Computed values

[AM05+SOC] MgTi2Ir (Fm-3m): average DOS within approximately ±0.2 eV of the Fermi level = 1.023 states/eV per atom, mean magnitude of the group velocity on the Fermi surface = 2.015 10⁵ m/s
[WC] tetragonal Ti₄CuGa (I422): average DOS within approximately ±0.2 eV of the Fermi level = 1.359 states/eV per atom
[PBEsol] VRhSb (F-43m): average DOS within approximately ±0.2 eV of the Fermi level = 0.906 states/eV per atom, mean magnitude of the group velocity on the Fermi surface = 1.688 10⁵ m/s, spin polarization near the Fermi level = 99.60 %, maximum site-projected spin moment = 1.105 μB
[LDA] rutile-type ruthenium dioxide, +1.12% shear, axes [100] and [001]: average DOS within approximately ±0.2 eV of the Fermi level = 0.585 states/eV per atom, strain energy E_s = 0.464 meV atom⁻¹, shearing stress (τ) = 1.311 GPa